First-principles data

r2SCAN ΔSCF predicts that an In atom (with a share of the trapped electrons; neighbours O at 2.11, 2.12, 2.18 and 2.28 Å; nearest metal Zn at 3.07 Å; 2.79 Å from the defect) at interstitial H (charge -1; as a hydroxyl; nearest metals Zn at 2.4 Å, Zn at 2.7 Å, Zn at 2.7 Å, In at 2.8 Å and In at 2.9 Å) in amorphous ternary oxide containing indium and zinc in a mole ratio of 2 to 1 (remark: not checked against measurements; a learned potential made the glass; it may ionize in a larger cell; metals trap two of the electrons, and in HSE06 such forms are almost never as stable as charge +1; includes a lasting rearrangement of the glass; without the cell's charged background, about 0.2 eV higher per unit of positive charge) has a core-level In 3d binding-energy shift (relative to its element's mean in the defect-free film) of -0.28 eV.
r2SCAN ΔSCF gives an In atom (with a share of the trapped electrons; neighbours O at 2.16, 2.18, 2.19 and 2.38 Å; nearest metal In at 2.86 Å; 2.07 Å from the defect) at an O vacancy with one H 3.1 Å away (charge -1; as H on metal; the missing O was bonded to 1 In, 1 Ga and 2 Zn; the metals nearest to the vacant site are In at 1.7 Å, In at 2.1 Å, Zn at 2.2 Å, Ga at 2.7 Å and Zn at 3.2 Å) in a-In–Ga–Zn–O with cation ratio In:Ga:Zn = 1:1:2 (remark: not checked against measurements; a learned potential made the glass; metals trap two of the electrons, and in HSE06 such forms are almost never as stable as charge +1; includes a lasting rearrangement of the glass; without the cell's charged background, about 0.2 eV higher per unit of positive charge) a core-level In 3d binding-energy shift (relative to its element's mean in the defect-free film) of -0.34 eV.
LAK ΔSCF on r2SCAN geometries predicts that a metal with a share of the trapped electrons at interstitial H (charge -1; with two electrons trapped on metals) in amorphous ternary oxide containing indium and gallium in a mole ratio of 1 to 2 (remark: not checked against measurements; a learned potential made the glass; without the cell's charged background, about 0.2 eV higher per unit of positive charge; some sites may ionize in a larger cell; some sites aren't minima in HSE06; most sites include a lasting rearrangement of the glass; most sites are probably less stable than at charge +1) has a core-level In 3d binding-energy shift (relative to its element's mean in the defect-free film, mean over 40 sites where that is In) of -0.42 eV, a core-level In 3d binding-energy shift (relative to its element's mean in the defect-free film, lowest of 40 sites where that is In) of -0.99 eV, a core-level In 3d binding-energy shift (relative to its element's mean in the defect-free film, highest of 40 sites where that is In) of 0.32 eV, a core-level In 3d binding-energy shift (relative to its element's mean in the defect-free film, mean over the 6 sites where it's bonded to 3 O) of -0.29 eV, a core-level In 3d binding-energy shift (relative to its element's mean in the defect-free film, mean over the 22 sites where it's bonded to 4 O) of -0.44 eV and a core-level In 3d binding-energy shift (relative to its element's mean in the defect-free film, mean over the 10 sites where it's bonded to 5 O) of -0.47 eV.
HSE06 ΔSCF on r2SCAN geometries predicts that an In atom (neighbours O at 2.13, 2.15, 2.17, 2.19, 2.20 and 2.27 Å; nearest metal Zn at 3.03 Å) in amorphous In-Zn oxide (In:Zn = 1:3) (defect-free, quenched sample 6) (remark: not checked against measurements; a learned potential made the glass) has a core-level In 3d binding-energy shift (relative to its element's mean in the defect-free film) of -0.28 eV.
r2SCAN ΔSCF predicts that an In atom (neighbours O at 2.05, 2.06, 2.07 and 2.11 Å; nearest metal In at 3.32 Å; 2.23 Å from the defect) at an O vacancy (charge +2; the missing O was bonded to 3 In; nearest metals In at 2.1 Å, In at 2.2 Å, In at 2.5 Å, In at 3.4 Å and In at 3.8 Å) in amorphous form of In2O3 (remark: not checked against measurements; a learned potential made the glass; without the cell's charged background, about 0.2 eV higher per unit of positive charge) has a core-level In 3d binding-energy shift (relative to its element's mean in the defect-free film) of 0.67 eV.
HSE06 ΔSCF gives an In atom (bonded to 5 O at 2.11 to 2.20 Å; 5.0 Å from the defect's centre; 2.9 Å into the amorphous InGaZn4O7 from the interface) at an O vacancy with added 2 H (charge +4; 2.0 Å into the amorphous InGaZn4O7 from the interface) in a stack of all-amorphous HfO2-on-InGaZn4O7 stack (remark: atoms' shifts narrowly missed their lab check; one small model of the interface; includes a wider rearrangement of the stack; the passivant doesn't stay bonded at the defect) a core-level In 3d binding-energy shift (relative to the mean line inside the amorphous InGaZn4O7 without the defect) of 0.93 eV.
r2SCAN ΔSCF gives an In atom (neighbours O at 2.02, 2.05, 2.14, 2.24 and 2.28 Å; nearest metal In at 3.13 Å) in amorphous ternary oxide containing indium and gallium in a mole ratio of 3 to 1 (defect-free, melt-quenched sample 8) (remark: not checked against measurements; a learned potential made the glass) a core-level In 3d binding-energy shift (relative to its element's mean in the defect-free film) of 0.22 eV.
r2SCAN ΔSCF gives an In atom (neighbours O at 2.06, 2.10, 2.14, 2.19 and 2.45 Å; nearest metal In at 3.09 Å; 2.26 Å from the defect) at an O vacancy (charge +2; the missing O was bonded to 3 In; nearest metals In at 2.3 Å, In at 2.5 Å, In at 2.8 Å, In at 3.0 Å and In at 3.1 Å) in amorphous In-Ga-Zn oxide (In:Ga:Zn = 4:1:1) (remark: not checked against measurements; a learned potential made the glass; without the cell's charged background, about 0.2 eV higher per unit of positive charge) a core-level In 3d binding-energy shift (relative to its element's mean in the defect-free film) of 0.70 eV.
HSE06 ΔSCF on r2SCAN geometries gives an In atom (neighbours O at 2.14, 2.15, 2.16 and 2.26 Å; H at 1.79 Å; nearest metal Zn at 3.04 Å; 1.79 Å from the defect) at an O vacancy holding one H (charge +1; as H on metal; the missing O was bonded to 4 In; nearest metals In at 2.0 Å, In at 2.4 Å, In at 2.4 Å, In at 2.9 Å and In at 3.4 Å) in amorphous In-Zn oxide (In:Zn = 5:1) (remark: not checked against measurements; a learned potential made the glass; without the cell's charged background, about 0.2 eV higher per unit of positive charge) a core-level In 3d binding-energy shift (relative to its element's mean in the defect-free film) of 0.16 eV.
HSE06 ΔSCF on r2SCAN geometries predicts that an In atom (with a share of the trapped electrons; neighbours O at 2.13, 2.19 and 2.25 Å; nearest metal In at 2.90 Å; 4.35 Å from the defect) at interstitial H (charge -1; as a hydroxyl; nearest metals In at 2.6 Å, Zn at 2.6 Å, In at 2.7 Å, Ga at 2.8 Å and Ga at 3.0 Å) in a-In–Ga–Zn–O with cation ratio In:Ga:Zn = 3:2:1 (remark: not checked against measurements; a learned potential made the glass; it may ionize in a larger cell; metals trap two of the electrons, and in HSE06 such forms are almost never as stable as charge +1; without the cell's charged background, about 0.2 eV higher per unit of positive charge) has a core-level In 3d binding-energy shift (relative to its element's mean in the defect-free film) of -0.49 eV.
r2SCAN ΔSCF on HSE06 geometries predicts that an In atom (bonded to 6 O at 2.03 to 2.39 Å; 0.9 Å from the defect's centre; 2.3 Å into the amorphous InGa3Zn2O8 from the interface) at a Ga vacancy with added H (charge +1; spin moment 1 μB; 1.4 Å into the amorphous InGa3Zn2O8 from the interface) in a stack of all-amorphous HfO2-on-InGa3Zn2O8 stack (remark: atoms' shifts narrowly missed their lab check; one small model of the interface; the mean of any spin-split line; includes a wider rearrangement of the stack; atoms move off their sites; the passivant doesn't stay bonded at the defect) has a core-level In 3d binding-energy shift (relative to the mean line inside the amorphous InGa3Zn2O8 without the defect) of 0.12 eV.
HSE06 ΔSCF on r2SCAN geometries predicts that the nearest metal to an H on metal at an O vacancy holding one H (charge +1) in amorphous In-Ga-Zn oxide (In:Ga:Zn = 3:1:1) (remark: not checked against measurements; a learned potential made the glass; without the cell's charged background, about 0.2 eV higher per unit of positive charge; some sites include a lasting rearrangement of the glass) has a core-level In 3d binding-energy shift (relative to its element's mean in the defect-free film, lowest of 10 sites where that is In) of -0.17 eV, a core-level In 3d binding-energy shift (relative to its element's mean in the defect-free film, highest of 10 sites where that is In) of 0.56 eV, a core-level In 3d binding-energy shift (relative to its element's mean in the defect-free film, mean over the 6 sites where it's bonded to 4 O and 1 H) of 0.22 eV and a core-level In 3d binding-energy shift (relative to its element's mean in the defect-free film, mean over the 4 sites where it's bonded to 5 O and 1 H) of 0.05 eV.
r2SCAN ΔSCF predicts that the metal atom (of those within 4 Å) whose 1s level changes most at an O vacancy (charge +2) in a-In–Ga–Zn–O with cation ratio In:Ga:Zn = 5:1:6 (remark: not checked against measurements; a learned potential made the glass; without the cell's charged background, about 0.2 eV higher per unit of positive charge; some sites aren't minima in HSE06; some sites include a lasting rearrangement of the glass) has a core-level In 3d binding-energy shift (relative to its element's mean in the defect-free film, mean over 14 sites where that is In) of 0.32 eV, a core-level In 3d binding-energy shift (relative to its element's mean in the defect-free film, lowest of 14 sites where that is In) of 0.02 eV, a core-level In 3d binding-energy shift (relative to its element's mean in the defect-free film, highest of 14 sites where that is In) of 0.67 eV, a core-level In 3d binding-energy shift (relative to its element's mean in the defect-free film, mean over the 7 sites where it's bonded to 4 O) of 0.42 eV and a core-level In 3d binding-energy shift (relative to its element's mean in the defect-free film, mean over the 6 sites where it's bonded to 5 O) of 0.24 eV.
LAK ΔSCF on r2SCAN geometries predicts that an In atom (neighbours O at 2.02, 2.10, 2.18 and 2.49 Å; H at 1.70 Å; nearest metal In at 3.19 Å; 1.7 Å from the defect) at an O vacancy with one H 2.3 Å away (charge -1; as H on metal; the missing O was bonded to 3 In and 1 Ga; the metals nearest to the vacant site are Ga at 1.8 Å, In at 2.1 Å, In at 2.3 Å, In at 2.7 Å and Zn at 3.0 Å) in a-In–Ga–Zn–O with cation ratio In:Ga:Zn = 3:1:2 (remark: not checked against measurements; a learned potential made the glass; the structure isn't a minimum in HSE06; it may ionize in a larger cell; metals trap two of the electrons, and in HSE06 such forms are almost never as stable as charge +1; without the cell's charged background, about 0.2 eV higher per unit of positive charge) has a core-level In 3d binding-energy shift (relative to its element's mean in the defect-free film) of -0.09 eV.
r2SCAN ΔSCF predicts that an In atom (with a share of the trapped electrons; neighbours O at 2.05, 2.20 and 2.29 Å; H at 1.79 Å; nearest metal In at 2.85 Å; 1.79 Å from the defect) at an O vacancy with one H 2.9 Å away (charge -1; as H on metal; the missing O was bonded to 3 In; the metals nearest to the vacant site are In at 1.9 Å, In at 1.9 Å, In at 2.0 Å, Zn at 2.9 Å and Ga at 3.5 Å) in amorphous InGaZnO4 (cooled at 3 K/ps) (remark: not checked against measurements; a learned potential made the glass; metals trap two of the electrons, and in HSE06 such forms are almost never as stable as charge +1; includes a lasting rearrangement of the glass; without the cell's charged background, about 0.2 eV higher per unit of positive charge) has a core-level In 3d binding-energy shift (relative to its element's mean in the defect-free film) of -0.26 eV.
HSE06 ΔSCF on r2SCAN geometries predicts that an In atom (neighbours O at 2.08, 2.12, 2.14, 2.17 and 2.26 Å; nearest metal Zn at 2.92 Å; 2.4 Å from the defect) at an O vacancy (charge +2; the missing O was bonded to 4 In; nearest metals In at 2.1 Å, In at 2.4 Å, In at 2.4 Å, In at 2.7 Å and In at 3.6 Å) in a-In–Ga–Zn–O with cation ratio In:Ga:Zn = 10:1:1 (remark: not checked against measurements; a learned potential made the glass; without the cell's charged background, about 0.2 eV higher per unit of positive charge) has a core-level In 3d binding-energy shift (relative to its element's mean in the defect-free film) of 0.20 eV.
LAK ΔSCF on r2SCAN geometries gives an In atom (neighbours O at 2.09, 2.10, 2.20, 2.21 and 2.21 Å; nearest metal Zn at 2.97 Å) in amorphous ternary oxide containing indium and zinc in a mole ratio of 1 to 5 (defect-free, melt-quenched sample 4) (remark: not checked against measurements; a learned potential made the glass) a core-level In 3d binding-energy shift (relative to its element's mean in the defect-free film) of -0.09 eV.
PBEsol ΔSCF on r2SCAN geometries gives an Ag substitutional on In (AgIn) in zinc-blende indium monophosphide (F-43m) (charge -2, atom: In with 4 P at 2.52 to 2.58 Å, 4.1 Å from the defect) (remark: such values missed their lab check, which had only other elements; one k-point can split like atoms by about 0.3 eV) a core-level In 3d binding-energy shift (relative to the perfect crystal) of -0.56 eV.
PBEsol ΔSCF on r2SCAN geometries gives In on Ga's site next to interstitial Li in wurtzite GaN (P63mc) (charge +1, atom: In with 4 N at 2.10 to 2.12 Å, part of the defect) (remark: such values missed their lab check, which had only other elements) a core-level In 3d binding-energy shift (relative to In on Ga's site at charge 0) of 0.40 eV.
r2SCAN ΔSCF predicts that an In atom (neighbours O at 2.03, 2.07, 2.08, 2.14 and 2.32 Å; nearest metal Ga at 2.99 Å; 2.76 Å from the defect) at interstitial H (charge +1; as a hydroxyl; nearest metals Ga at 2.5 Å, Ga at 2.6 Å, In at 2.8 Å, Ga at 2.8 Å and In at 2.9 Å) in amorphous ternary oxide containing indium and gallium in a mole ratio of 1 to 5 (remark: not checked against measurements; a learned potential made the glass; without the cell's charged background, about 0.2 eV higher per unit of positive charge) has a core-level In 3d binding-energy shift (relative to its element's mean in the defect-free film) of 0.34 eV.
LAK ΔSCF on r2SCAN geometries predicts that an In atom (with a share of the trapped electrons; neighbours O at 2.13, 2.29, 2.34, 2.56 and 2.57 Å; nearest metal Zn at 2.61 Å; 2.85 Å from the defect) at interstitial H (charge -1; as a hydroxyl; nearest metals Zn at 2.5 Å, Zn at 2.6 Å, Zn at 2.6 Å, Ga at 2.7 Å and In at 2.7 Å) in a-In–Ga–Zn–O with cation ratio In:Ga:Zn = 2:1:3 (remark: not checked against measurements; a learned potential made the glass; it may ionize in a larger cell; metals trap two of the electrons, and in HSE06 such forms are almost never as stable as charge +1; without the cell's charged background, about 0.2 eV higher per unit of positive charge) has a core-level In 3d binding-energy shift (relative to its element's mean in the defect-free film) of -0.54 eV.
r2SCAN ΔSCF on HSE06 geometries predicts that an In atom (bonded to 4 O at 2.00 to 2.47 Å and 1 N at 2.15 Å; bonded to the added N; 0.1 Å into the amorphous SiO2 from the interface) at an O vacancy with added N (charge 0; spin moment 1 μB; 1.3 Å into the amorphous InGaZnO4 from the interface) in a stack of amorphous SiO2 on amorphous InGaZnO4 (remark: atoms' shifts narrowly missed their lab check; one small model of the interface; the mean of any spin-split line; includes this model's interface dipole) has a core-level In 3d binding-energy shift (relative to the mean line inside the amorphous InGaZnO4 without the defect) of -0.04 eV.
LAK ΔSCF on r2SCAN geometries predicts that the metal atom (of those within 4 Å) whose 1s level changes most at an O vacancy (charge +2) in amorphous ternary oxide containing indium and zinc in a mole ratio of 1 to 1 (remark: not checked against measurements; a learned potential made the glass; without the cell's charged background, about 0.2 eV higher per unit of positive charge; some sites aren't minima in HSE06; some sites include a lasting rearrangement of the glass) has a core-level In 3d binding-energy shift (relative to its element's mean in the defect-free film, mean over 15 sites where that is In) of 0.28 eV, a core-level In 3d binding-energy shift (relative to its element's mean in the defect-free film, lowest of 15 sites where that is In) of -0.26 eV, a core-level In 3d binding-energy shift (relative to its element's mean in the defect-free film, highest of 15 sites where that is In) of 0.60 eV, a core-level In 3d binding-energy shift (relative to its element's mean in the defect-free film, mean over the 5 sites where it's bonded to 4 O) of 0.37 eV and a core-level In 3d binding-energy shift (relative to its element's mean in the defect-free film, mean over the 8 sites where it's bonded to 5 O) of 0.30 eV.